DFT results

Within r²SCAN, Rh$_{5}$Ni$_{3}$ (P-6m2) is found to have a density ρ of 11.13 g/cm3, an E$_{hull}$ (compound itself excluded from the hull) of 64 meV/atom, an E$_{coh}$ per atom of 5.08 eV/atom and an electronic density of states at the Fermi level N(E$_{F}$) of 1.31 per eV per atom. InSc$_{3}$Se$_{6}$ (Pna2$_{1}$) was studied in r2SCAN+rVV10, where its density ρ equals 4.76 g/cm3, its E$_{hull}$ (compound itself excluded from the hull) equals 66 meV/atom and its E$_{coh}$ per atom equals 4.74 eV/atom. Within r2SCAN+rVV10, PtRh2Se5 (P-1) is found to have a density ρ of 8.62 g/cm3, an E$_{hull}$ (compound itself excluded from the hull) of 32 meV/atom, an E$_{coh}$ per atom of 4.37 eV/atom and an electronic density of states at the Fermi level N(E$_{F}$) of 0.14 per eV per atom. Within r2SCAN+rVV10, SnSc$_{2}$O$_{4}$ (P2$_{1}$/c) is found to have a density ρ of 4.61 g/cm3, an E$_{hull}$ (compound itself excluded from the hull) of 56 meV/atom and an E$_{coh}$ per atom of 6.48 eV/atom. Within r2SCAN+rVV10, MoCuS$_{2}$ (P2$_{1}$/c) is found to have a density ρ of 5.71 g/cm3, an E$_{hull}$ (compound itself excluded from the hull) of 74 meV/atom, an E$_{coh}$ per atom of 4.74 eV/atom and an electronic density of states at the Fermi level N(E$_{F}$) of 0.14 per eV per atom. Within r²SCAN, Pd3Te2 (R32) is found to have a density ρ of 8.86 g/cm3, an E$_{coh}$ per atom of 3.77 eV/atom and an electronic density of states at the Fermi level N(E$_{F}$) of 0.336 per eV per atom. Experimentally, Pd3Te2 (Rh3Te2 type, Cmcm) has a density of 9.87 g/cm³ (X-ray density, X-ray diffraction). Ga$_{2}$PdO$_{5}$ (C2/m) was studied in r²SCAN, where its density ρ equals 5.99 g/cm3, its E$_{hull}$ (compound itself excluded from the hull) equals 57 meV/atom and its E$_{coh}$ per atom equals 4.41 eV/atom. InCo (P6/mmm) was studied in r²SCAN, where its density ρ equals 8.13 g/cm3, its E$_{hull}$ (compound itself excluded from the hull) equals 25 meV/atom, its E$_{coh}$ per atom equals 3.55 eV/atom and its electronic density of states at the Fermi level N(E$_{F}$) equals 0.53 per eV per atom. Within r²SCAN, Sn$_{3}$Hf$_{5}$Ba (Pmmm) is found to have a density ρ of 10.16 g/cm3, an E$_{hull}$ (compound itself excluded from the hull) of 110 meV/atom, an E$_{coh}$ per atom of 5.19 eV/atom and an electronic density of states at the Fermi level N(E$_{F}$) of 0.79 per eV per atom. Within r²SCAN, Hf5C2 (R-3m) is found to have a density ρ of 12.74 g/cm3, an E$_{hull}$ (compound itself excluded from the hull) of 29 meV/atom, an E$_{coh}$ per atom of 7.35 eV/atom and an electronic density of states at the Fermi level N(E$_{F}$) of 0.37 per eV per atom. Within r²SCAN, NbSnSrN$_{3}$ (P2$_{1}$/m) is found to have a density ρ of 5.44 g/cm3, an E$_{hull}$ (compound itself excluded from the hull) of 148 meV/atom and an E$_{coh}$ per atom of 5.05 eV/atom. Within r²SCAN, Ga$_{2}$FeMn (R-3m) is found to have a density ρ of 7.57 g/cm3, an E$_{hull}$ (compound itself excluded from the hull) of 42 meV/atom, an E$_{coh}$ per atom of 3.53 eV/atom and an electronic density of states at the Fermi level N(E$_{F}$) of 0.44 per eV per atom. Within r²SCAN, CoNi2Ge2 (C2/c) is found to have a density ρ of 8.60 g/cm3, an E$_{hull}$ (compound itself excluded from the hull) of 25 meV/atom, an E$_{coh}$ per atom of 4.54 eV/atom and an electronic density of states at the Fermi level N(E$_{F}$) of 0.47 per eV per atom. Within r2SCAN+rVV10, ordered InTe$_{0.5}$Se$_{2.5}$ (P-3m1) is found to have a density ρ of 5.95 g/cm3, an E$_{hull}$ (compound itself excluded from the hull) of 161 meV/atom, an E$_{coh}$ per atom of 2.93 eV/atom and an electronic density of states at the Fermi level N(E$_{F}$) of 0.24 per eV per atom. Within r2SCAN+U, RuTi$_{2}$InO$_{5}$ (Pmma) is found to have a density ρ of 5.41 g/cm3, an E$_{hull}$ (compound itself excluded from the hull) of 91 meV/atom and an electronic density of states at the Fermi level N(E$_{F}$) of 0.17 per eV per atom. MoTi$_{3}$ (Pm-3n) was studied in r²SCAN, where its density ρ equals 5.95 g/cm3, its E$_{hull}$ (compound itself excluded from the hull) equals 193 meV/atom, its E$_{coh}$ per atom equals 4.79 eV/atom and its electronic density of states at the Fermi level N(E$_{F}$) equals 1.51 per eV per atom. GaHF$_{4}$ (Immm) was studied in r2SCAN+rVV10, where its density ρ equals 3.57 g/cm3, its E$_{hull}$ (compound itself excluded from the hull) equals 106 meV/atom and its E$_{coh}$ per atom equals 3.90 eV/atom. Sn$_{6}$Rh$_{2}$Ge (P-3m1) (spin-unpolarized) was studied in r²SCAN, where its density ρ equals 7.58 g/cm3, its E$_{coh}$ per atom equals 4.04 eV/atom and its electronic density of states at the Fermi level N(E$_{F}$) equals 0.327 per eV per atom. BeRbSb (P2$_{1}$3) was studied in r²SCAN, where its density ρ equals 4.15 g/cm3, its E$_{hull}$ (compound itself excluded from the hull) equals 223 meV/atom and its E$_{coh}$ per atom equals 2.53 eV/atom. Within r2SCAN+rVV10, RhTaMoO7 (P21/c) is found to have a density ρ of 7.22 g/cm3, an E$_{hull}$ (compound itself excluded from the hull) of 62 meV/atom and an E$_{coh}$ per atom of 6.13 eV/atom. Within r2SCAN+rVV10, Sc3Si4Bi3 (Pmm2) is found to have a density ρ of 6.58 g/cm3, an E$_{hull}$ (compound itself excluded from the hull) of 81 meV/atom, an E$_{coh}$ per atom of 4.41 eV/atom and an electronic density of states at the Fermi level N(E$_{F}$) of 0.49 per eV per atom. Within r2SCAN+rVV10, ScSbO (P4/nmm) is found to have a density ρ of 5.79 g/cm3, an E$_{coh}$ per atom of 5.55 eV/atom and an electronic density of states at the Fermi level N(E$_{F}$) of 0.293 per eV per atom. HfAgSn2 (C2) (no spin) was studied in r²SCAN, where its density ρ equals 10.23 g/cm3, its E$_{coh}$ per atom equals 4.08 eV/atom and its electronic density of states at the Fermi level N(E$_{F}$) equals 0.365 per eV per atom. Within r²SCAN, V$_{3}$TiSr$_{4}$O$_{12}$ (Im-3m) is found to have a density ρ of 5.38 g/cm3, an E$_{hull}$ (compound itself excluded from the hull) of 0 meV/atom and an E$_{coh}$ per atom of 6.14 eV/atom. Pt$_{3}$Co$_{4}$Sb (R-3m) was studied in r²SCAN, where its density ρ equals 13.87 g/cm3, its E$_{hull}$ (compound itself excluded from the hull) equals 232 meV/atom, its E$_{coh}$ per atom equals 4.78 eV/atom and its electronic density of states at the Fermi level N(E$_{F}$) equals 0.48 per eV per atom. IrAl$_{2}$O$_{6}$ (P321) was studied in r²SCAN, where its density ρ equals 6.69 g/cm3 and its E$_{coh}$ per atom equals 5.57 eV/atom. TiAgO$_{2}$ (C2/m) was studied in r2SCAN+U, where its density ρ equals 5.80 g/cm3, its E$_{hull}$ (compound itself excluded from the hull) equals 50 meV/atom and its electronic density of states at the Fermi level N(E$_{F}$) equals 0.10 per eV per atom. Within r2SCAN+U, gallium molybdate (Ga$_{2}$Mo$_{3}$O$_{12}$) (I-42d) is found to have a density ρ of 1.18 g/cm3. Nb$_{2}$MgO$_{4}$ (Pnnm) was studied in r²SCAN, where its density ρ equals 5.83 g/cm3, its E$_{hull}$ (compound itself excluded from the hull) equals -10 meV/atom and its E$_{coh}$ per atom equals 6.46 eV/atom. Within r2SCAN+U+rVV10, NiBi$_{2}$O$_{5}$ (P-1) is found to have a density ρ of 9.59 g/cm3 and an E$_{hull}$ (compound itself excluded from the hull) of 56 meV/atom. Ti5GeSb2 (I4/mcm) was studied in r²SCAN, where its density ρ equals 6.57 g/cm3, its E$_{hull}$ (compound itself excluded from the hull) equals -23 meV/atom, its E$_{coh}$ per atom equals 4.71 eV/atom and its electronic density of states at the Fermi level N(E$_{F}$) equals 0.80 per eV per atom. Within r2SCAN+U, Co$_{3}$ZnSb$_{4}$O$_{14}$ (P6$_{3}$) is found to have a density ρ of 5.61 g/cm3 and an E$_{hull}$ (compound itself excluded from the hull) of 113 meV/atom.